Formula & Space group & System & Functional & Remark & ΔE$_{rel}$ at q = -1, initial geometry q = 0 [eV] & Huang–Rhys factor on the q = -1 potential energy surface, starting from the q = 0 structure \\
\hline
polar orthorhombic HfO$_{2}$ & Pca2$_{1}$ & fluorine atom occupying an oxygen lattice site ($\mathrm{F_{O}}$), at the O site with 3 Hf neighbors (average distance 2.10 Å), spin moment 1 μB in the 0 charge state and 0 μB in the -1 charge state, with the 0 charge state in a metastable structure & DFT (r2SCAN) & one charge is never the lowest (negative U); from an extrapolated curve; such values missed their lab check & 0.81 & 30 \\